β-Si3N4(0001) with 6.0 surface NH2 and 6.0 surface NH species per square nanometre, reaction N-H* + Mn(EtCp)2 → N-Mn(EtCp)* + EtCpH (first ligand exchange), 1.50 nm² supercell | r²SCAN+rVV10 | R(H-C) in the transition-state geometry, new bond: 1.29 Å | R(Mn-N) in the transition-state geometry, new bond: 2.05 Å | R(N-H) in the transition-state geometry, bond broken: 1.56 Å | length of the shortest of 5 scissile Mn–C bonds in the TS geometry: 2.43 Å | length of the longest of 5 scissile Mn–C bonds in the TS geometry: 3.02 Å | lower bound on the imaginary mode frequency at the first-order saddle point: 790 cm-1
rocksalt magnesium oxide, nitrogen-on-oxygen substitution (N_O), M_tot = 1 μ_B at q = 0, M_tot = 0 μ_B at q = -1 | DD-r²SCAN (remark: such values missed their lab check) | emission linewidth at 0 K for electron capture by the 0 charge state: 0.74 eV
uncovered (111) face of iridium, O atom (in CO; bonded to C) of the adsorbed product of the step Ni(CO)4 → Ni(CO)3* + CO*, areal coverage of 0.98 per square nanometer | RPBE ΔSCF on r²SCAN+rVV10 geometries (remark: not checked against measurements; the product may have lower forms) | O 1s binding energy shift relative to O bonded to C in gas-phase Ni(CO)4 (work function of the adsorbate-free surface added): -2.68 eV
the reaction CH3CH2I* → CH3CHI* + H* on Rh(111) precovered with 1.9 (EtCp) per nm², 1.57 nm² cell | optB88-vdW//rev-vdW-DF2 (remark: not checked against measurements) | reaction energy with each species adsorbed separately: 0.45 eV